First-principles data

At the PBE level, a cubic Ag$_{3}$Ni(111) slab (Pm$\bar{3}$m) (slab thickness = 4.5 Å) (remark: doubtful) shows an average DOS within approximately ±0.2 eV of the Fermi level of 0.666 states/eV per atom. At the PBEsol level, the (11-20) surface of SrPtZnGa (R3m) (4.4 Å film) (remark: doubtful) shows an average DOS within approximately ±0.2 eV of the Fermi level of 0.665 states/eV per atom. At the r2SCAN level, the (001) surface of Ni3Sn4 (C2/m) (5.0 Å film) shows an average DOS within approximately ±0.2 eV of the Fermi level of 0.657 states/eV per atom. According to r2SCAN, a rhombohedral NbTaC$_{2}$(11$\bar{2}$0) slab (R$\bar{3}$m) (slab thickness = 9.4 Å) (remark: doubtful) has an average DOS within approximately ±0.2 eV of the Fermi level of 0.335 states/eV per atom. According to PBE, an orthorhombic Sn$_{2}$CuAu(001) slab (Pnnm) (slab thickness = 4.4 Å) (remark: doubtful) has an average DOS within approximately ±0.2 eV of the Fermi level of 0.562 states/eV per atom. According to PBEsol, the (001) surface of MnP-type PtGe (Pnma) (12.2 Å film) (remark: doubtful) has an average DOS within approximately ±0.2 eV of the Fermi level of 0.356 states/eV per atom. At the AM05 level, a tetragonal Ru$_{2}$TaTi(110) slab (P4/mmm) (slab thickness = 4.3 Å) (remark: doubtful) shows an average DOS within approximately ±0.2 eV of the Fermi level of 0.756 states/eV per atom. According to PBE, a (10-10) film of Al$_{3}$Cu$_{2}$Ni (parent-cubic {211} orientation, thickness of about 7 Å, with replacement of the outermost aluminum by indium) has an average DOS within approximately ±0.2 eV of the Fermi level of 0.382 states/eV per atom. At the PBE level, a cubic ZnPtSc$_{2}$(110) slab (Fm$\bar{3}$m) (slab thickness = 4.6 Å) shows an average DOS within approximately ±0.2 eV of the Fermi level of 1.112 states/eV per atom. According to PBE, SrNi2Ge2 (I4/mmm) has an average DOS within approximately ±0.2 eV of the Fermi level of 0.628 states/eV per atom. At the PBE level, rhombohedral TaYC$_{2}$ (R$\bar{3}$m) shows an average DOS within approximately ±0.2 eV of the Fermi level of 0.167 states/eV per atom. According to PW91, a NaCl-type ScP(001) slab (slab thickness = 5.3 Å) (remark: doubtful) has an average DOS within approximately ±0.2 eV of the Fermi level of 0.070 states/eV per atom.